Computed values

rock salt MgO, rhenium substituting for magnesium, charge -1, atom: Mg with 6 O at 1.98 to 2.11 Å, 4.2 Å from the defect by HSE06 ΔSCF on r²SCAN geometries (remark: such values missed their lab check, which had only other elements; the frozen core may make Mg's shifts 10 to 20% too large) -> change in magnesium 2p binding energy from its perfect-crystal value -0.51 eV
BN (F-43m), C on N's site next to Mg on B's site, charge 0, atom: Mg with 3 N at 1.83 Å and 1 C at 1.91 Å, part of the defect by HSE06 ΔSCF on r²SCAN geometries (remark: such values missed their lab check, which had only other elements; the frozen core may make Mg's shifts 10 to 20% too large; less sure, as charge may have moved towards the hole) -> Mg 2p core-level binding energy shift relative to substitutional Mg on the B site in charge state -1 1.78 eV
cuprite Cu2O, complex formed by an oxygen vacancy and magnesium substituting for copper, charge -1, atom: Mg with 4 O at 1.90 to 2.06 Å, part of the defect by r²SCAN ΔSCF (remark: such values missed their lab check, which had only other elements; the frozen core may make Mg's shifts 10 to 20% too large) -> Mg 2p core-level binding energy shift relative to substitutional Mg on the Cu site in charge state +1 -1.90 eV, initial-state contribution to the Mg 2p core-level shift relative to substitutional Mg on the Cu site in charge state +1 -1.84 eV, Mg 2p XPS shift due to final-state effects (referenced to magnesium substituting for copper in the +1 charge state) -0.06 eV
monoclinic ZrO2 (P21/c), Mg on Zr's site next to Ti on Zr's site, charge 0, atom: Mg with 7 O at 2.02 to 2.38 Å, part of the defect by r²SCAN ΔSCF (remark: such values missed their lab check, which had only other elements; the frozen core may make Mg's shifts 10 to 20% too large) -> Mg 2p core-level binding energy shift relative to substitutional Mg on the Zr site in charge state -2 0.65 eV, initial-state contribution to the Mg 2p core-level shift relative to substitutional Mg on the Zr site in charge state -2 0.64 eV, Mg 2p XPS shift due to final-state effects (referenced to magnesium substituting for zirconium in the -2 charge state) 0.01 eV
ordered Hf0.5Zr0.5O2 (Pc, No. 7), complex formed by silicon substituting for hafnium and magnesium substituting for hafnium, polar orthorhombic phase, Hf and Zr in alternate (001) planes, charge -2, atom: Mg with 7 O at 2.03 to 2.46 Å, part of the defect by r²SCAN ΔSCF (remark: such values missed their lab check, which had only other elements; the frozen core may make Mg's shifts 10 to 20% too large) -> Mg 2p core-level binding energy shift relative to substitutional Mg on the Hf site in charge state -2 0.18 eV, initial-state contribution to the Mg 2p core-level shift relative to substitutional Mg on the Hf site in charge state -2 0.18 eV, Mg 2p XPS shift due to final-state effects (referenced to magnesium substituting for hafnium in the -2 charge state) 0.00 eV